surface reaction N2O_ads → NO_ads + N_ads on Ir(111) with 2.9 × 10¹⁴ cm⁻² of preadsorbed PF3, 1.03 nm² cell by RPBE//rev-vdW-DF2 (remark: not checked against measurements) -> reaction energy with each species adsorbed separately -1.09 eV
C (Fd-3m), Be-N pair (Be_C–N_C), charge +1, spin 1, about C3v symmetry, nucleus: C with 4 C at 1.54 to 1.55 Å, 2.43 Å from the atom with the most spin, mean of 6 alike by HSE06 -> ¹³C hyperfine A-tensor eigenvalue closest to zero 3.89 MHz, A(¹³C) principal value (second largest in magnitude) 4.18 MHz, principal ¹³C hyperfine coupling constant of largest magnitude 11.6 MHz, part of the ¹³C hyperfine constant a_iso due to core-electron spin polarization -2.65 MHz
O3 adsorbed on GaN(10-10) carrying a single OH on every top-layer Ga and a single H on every top-layer N, coverage 1.01 per nm², intact by RPBE-D3//r2SCAN+rVV10 (remark: not checked against measurements) -> energy of adsorption, negative when adsorption is favorable -0.35 eV
pristine SrO-terminated (001) facet of SrTiO3 in its tetragonal phase, etch step CCl4(g) → CCl3 (on 1 Sr) + Cl (on 2 Sr), where the CCl3 is held only through its Cl, with no bond from its C to the surface (CCl4 breaking its C-Cl bond), 1.21 nm² cell by r2SCAN+rVV10 (remark: the path was followed in a higher electronic state) -> zero-point correction to ΔEr, infinitely separated reactants to product -0.02 eV
Zn(C2H5)(dmap)* dissociation to Zn(C2H5)* + dmap* on Ni(111), dmap: 1-dimethylamino-2-propoxide by rev-vdW-DF2 (remark: this method missed its lab check) -> activation barrier relative to the adsorbed reactant 0.23 eV, transition-state energy referenced to the vapour-phase reactant -2.08 eV
aqueous-phase Si–N bond breaking by H3PO4 in silicon nitride modeled by the SiF3-N(SiH3)2 cluster, 4 further explicit waters, etchant at 1 mol/L, associative path by ωB97M-V/C-PCM//B3LYP-D4 (remark: this method missed its lab check) -> free energy of the product complex with respect to the isolated reactants at 25 °C -6.0 kJ/mol
Si(100)-(2×1), with one H on each dimer atom, reaction Si-H* + Al(iBu)3 → Si-Al(iBu)2* + isobutane (ligand exchange on a hydrogen-ended surface), 1.18 nm² cell by r2SCAN+rVV10 (remark: not checked against measurements) -> pre-reaction adsorption energy (negative = energetically favorable) -0.86 eV, reaction energy with reactants and products at infinite separation -0.99 eV, reaction energy from isolated reactants to adsorbed products (before desorption) -1.28 eV, energy of desorption of the volatile reaction product 0.30 eV
bare TiN(100), surface Ti atom (bonded to 5 N, and to N of the adsorbate; level with the adsorbate-free surface's top heavy atom) beside intact adsorbed Sn(NMe2)4, coverage 0.86 per nm² by r2SCAN on r2SCAN+rVV10 geometries (remark: at best metastable, as a reacted form is lower) -> ground-state partial charge on Ti from Bader analysis 1.86 e, Bader charge of Ti with the core hole (hole charge included) 1.48 e